formula	space group	case	theory	remark	result	lab value
SnPt2S2Te3Se	-	sheet, -1.2% uniaxial strain along a shortest lattice vector	DFT-PBEsol	-	E_strained − E_unstrained 1.273 meV per atom; σ_2D (uniaxial, tensile positive) -0.759 N/m	-
tetragonal Sr4As2O	I4/mmm, No. 139	constrained to the Ba4As2O lattice	DFT (LDA)	-	theoretical electronic band gap 0.8 eV	-
trigonal MgCdZnO3	P3m1, No. 156	-1% equibiaxial strain in (0001)	DFT-PBEsol	-	harmonic mean of the directional hole effective masses 1.050 mₑ; E_strained − E_unstrained 2.105 meV per atom; average of the two in-plane principal stresses (tension taken as positive) -2.953 GPa	-
tetragonal ordered Ga0.25Al0.75S	I-42m, No. 121	at p = 5 GPa	rev-vdW-DF2	-	average DOS within approximately ±0.2 eV of the Fermi level 0.079 states/eV per atom	-
MgSnAs2	R3m	-3% uniaxial strain along [0001]	MACE-MPA-0 (machine-learned potential)	-	E_strained − E_unstrained 3.721 meV per atom; uniaxial stress (+ tensile, − compressive) -1.373 GPa	-
trigonal In2AlN3	P3m1, No. 156	-2% equibiaxial strain in (0001)	DFT-PBE	-	theoretical electronic band gap 0.2 eV	-
LaScInBiO6	Pm	-	optB86b-vdW	doubtful	CBM effective mass 1.41 mₑ	-
cubic ordered Ba0.5Ca0.5TiO3	Fm-3m, No. 225	-1.5% equibiaxial strain in (111)	rigid-ion Morse (force field)	-	E_strained − E_unstrained 6.731 meV per atom; average of the two in-plane principal stresses (tension taken as positive) -6.073 GPa	-
TlGaTe2	I4/mcm	-3% uniaxial strain along [001]	DFT-PBEsol	-	unit cell dimension a 8.425 angstrom; lattice constant c 6.563 angstrom; volumetric mass density 7.547 g/cc; average nearest-neighbor distance 2.805 angstrom; shortest bond length from Te to its first coordination sphere 2.647 angstrom; d_max from Te to its first coordination shell 2.647 angstrom	unstrained TlGaTe2 (TlSe type, I4/mcm): a = 8.43, c = 6.858 Å (298 K, X-ray powder diffraction)
SrPbTiSnO6	P4/nmm	-	DFT-PBE	doubtful	harmonic mean of the directional hole effective masses 1.329 mₑ	-
monoclinic Sn3Si2C3	Pm, No. 6	constrained to the Ge3Si2C3 lattice	PBE+D3	-	average DOS within approximately ±0.2 eV of the Fermi level 0.083 states/eV per atom	-
monoclinic LaCu2AlO4	C2/m, No. 12	-	SevenNet-l3i5+D3(BJ) (machine-learned potential)	-	mean atomic volume 14 Å3/atom	-
4H-germanium	-	-	PET-MAD-S 1.6 (machine-learned potential)	without LO-TO splitting	highest-frequency Γ mode without LO–TO splitting 288 cm^-1	Ge (diamond, Fd-3m): highest zone-centre phonon = 300.6 cm⁻¹ (Raman)
hexagonal tungsten mononitride	P63mc, No. 186	-	DFT (r2SCAN)	without LO-TO splitting	highest-frequency Γ mode without LO–TO splitting 713 cm^-1	-
PtPdAu6	P4/mmm	-	MACE-MPA-0 (machine-learned potential)	-	C44 45.40 GPa	-
monoclinic ordered NiSi0.25Ge0.75	Pm, No. 6	-	DFT-PBE	doubtful: it includes the strain energy of another functional's geometry	E_form -0.3 eV/atom	-
orthorhombic Pt3B	Pnma, No. 62	-	SevenNet-0 (machine-learned potential)	-	E_form -0.1 eV/atom	-
hexagonal Ag4CuAl5	P-6m2, No. 187	-	DFT-PBEsol	-	average DOS within approximately ±0.2 eV of the Fermi level 0.258 states/eV per atom	-
YNiAl	P-62m	-	WC	doubtful: it includes the strain energy of another functional's geometry	E_form -0.6 eV/atom	-
tetragonal ordered AlP0.5As0.25Sb0.25	P-42m, No. 111	-	DFT (r2SCAN)	-	lowest zone-centre optic mode frequency (negative when imaginary) 97.43 cm^-1	-
monoclinic CrBiMoSb3	Pm, No. 6	uniaxial [100] strain of -2.4%	DFT-PBEsol	-	average DOS within approximately ±0.2 eV of the Fermi level 0.830 states/eV per atom; spin polarization around the Fermi energy -16.41 %; highest spin magnetic moment among all atomic sites 2.547 μB; E_strained − E_unstrained 3.861 meV per atom; uniaxial stress (+ tensile, − compressive) -2.140 GPa	-
orthorhombic TiNbO4	Pmn21, No. 31	+2.4% equibiaxial strain in (100)	DFT-PBEsol	-	unit cell dimension a 2.898 angstrom; lattice parameter b 9.696 angstrom; lattice constant c 4.850 angstrom; volumetric mass density 4.990 g/cc; average nearest-neighbor distance 1.989 angstrom; shortest bond length from O to its first coordination sphere 1.920 angstrom	-
monoclinic ordered Sn0.75Ge0.25O2	P2, No. 3	-	HSE06@PBE	-	theoretical electronic band gap 3.0 eV	-
GaSe	-	sheet, +1% biaxial strain in its plane	DFT (r2SCAN)	-	ionization energy 6.0 eV	-